DFT results

Calculations on Zr2CrSi6 (#21) with DFT (PBE) yield an enthalpy of formation of -0.39 eV atom⁻¹.
With PET-MAD-S 1.6 (machine-learned potential), we obtain for BiGaS2Te (#44) an enthalpy of formation of -0.39 eV atom⁻¹.
Calculations on AgNiSn2 (#164) with revTPSS (remark: doubtful: it includes the strain energy of another functional's geometry) yield an enthalpy of formation of -0.15 eV atom⁻¹.
Calculations on GaInAsSb (#156) with DFT (PBE) yield an enthalpy of formation of -0.18 eV atom⁻¹.
In the lab, TiN (Fm-3m) shows a formation enthalpy of -334 kJ/mol. With RPBE+SOC, we obtain for rocksalt TiN (#225) an enthalpy of formation of -1.52 eV atom⁻¹.
Calculations on Mo3ReS8 (#187) with DFT-LDA (remark: doubtful: it includes the strain energy of another functional's geometry) yield an enthalpy of formation of -1.02 eV atom⁻¹.
Calculations on Mn2FePt (#123) with PBE+rVV10L yield an enthalpy of formation of -0.08 eV atom⁻¹.
With DFT (PBEsol), we obtain for TaVSe5 (#12) an enthalpy of formation of -0.18 eV atom⁻¹.
Calculations on WPtSi (#63) with DFT (r2SCAN) yield an enthalpy of formation of 0.09 eV atom⁻¹.
With WC, we obtain for ordered Sr0.5Ba0.5F2 (#123) an enthalpy of formation of -3.88 eV atom⁻¹.
Calculations on a two-dimensional crystal of AsNbTe4 with DFT (PBEsol) yield an enthalpy of formation of -0.03 eV atom⁻¹.
Experiment gives LiNO2 (phase not stated) a formation enthalpy of -372.4 kJ/mol, or -0.9649 eV/atom (298 K). Calculations on LiNO2 (Imm2) with PBEsol+D3 yield an enthalpy of formation of -1.15 eV atom⁻¹.
Calculations on KFeTi2O6 (P4/mmm) with DFT (r2SCAN) yield an enthalpy of formation of -2.36 eV atom⁻¹.
With MACE-MPA-0 (machine-learned potential), we obtain for NbWCrN3 (#156) (remark: not the ground state) an enthalpy of formation of -0.56 eV atom⁻¹.
With PET-OMat-S (machine-learned potential), we obtain for Co3NiSi8 (#12) an enthalpy of formation of -0.44 eV atom⁻¹.
Calculations on VFeP (#216) with DFT (PBEsol) yield an enthalpy of formation of -0.79 eV atom⁻¹.
Calculations on Pt4Ni2Ge2Si (#38) with DFT (PBE) (remark: doubtful: it includes the strain energy of another functional's geometry) yield an enthalpy of formation of -0.39 eV atom⁻¹.
Calculations on Li2Ca4AgCd (#166) with DFT (PBE) yield an enthalpy of formation of -0.19 eV atom⁻¹.
With DFT (PBEsol), we obtain for TiW2NbSi4 (#25) an enthalpy of formation of -0.30 eV atom⁻¹.
With DFT (PBEsol), we obtain for dolomite-type BaB2SnO6 an enthalpy of formation of -2.46 eV atom⁻¹.
With DFT (PBE), we obtain for TeMoO6 (#123) an enthalpy of formation of -0.97 eV atom⁻¹.
Calculations on KAg2SbS4 (#121) with DFT (PBE) yield an enthalpy of formation of -0.38 eV atom⁻¹.
Calculations on Mn2Sb3V3O14 (#166) with PBE+U yield an enthalpy of formation of -2.02 eV atom⁻¹.
With rSCAN, we obtain for HfWCSi (#160) (remark: doubtful: it includes the strain energy of another functional's geometry) an enthalpy of formation of -0.34 eV atom⁻¹.